compound, symmetry, functional, result
Cd4Zn2SeS3Te2, "C2, no. 5", r2SCAN, maximum zone-centre phonon frequency ω_max of the modelled cell 279.3 cm⁻¹; mixing enthalpy with respect to Imm2 Cd2ZnS2Te and Imm2 Cd2ZnSe2Te 1.732 meV/atom
MgAs2, Pna21, PBEsol, maximum zone-centre phonon frequency ω_max of the modelled cell 307.8 cm⁻¹
chalcopyrite BeGeAs2, -, PBEsol, maximum zone-centre phonon frequency ω_max of the modelled cell 549.7 cm⁻¹
Co2Ni2AsP, "Imma, no. 74", r2SCAN, maximum zone-centre phonon frequency ω_max of the modelled cell 455.9 cm⁻¹